Nb2TaAl (space group P4/mmm) was studied in rSCAN, where its DOS near EF (about ±0.2 eV) equals 0.597 states/eV per atom and its average vF equals 3.451 10⁵ m/s.